We ran r2SCAN on a slab cut parallel to the (100) plane of AgKF5 (about 13 Å thick (on the ordered crystal's own axes), with Br for the outermost F) and found that its electron work function is 7.62 eV.
We ran LDA on the Ga2Ba3Si4(001) surface (C2/m) (8.8 Å film) and found that its electron work function is 3.18 eV.
We ran HSE06 on In substituting for Pd (next to 10 Pd and 4 Te) in Pd13Te3 (Fd-3m) (1 in 26) and found that its DOS within ~0.4 eV of EF is 0.417 states/eV per atom.
When bismuth at the selenium position (site 3 of 4) in Cd5MgSe4Te2 (P3m1) (1 in 12) is calculated with HSE12s, the calculated energy separation between the highest filled and lowest empty states is 0.000 eV.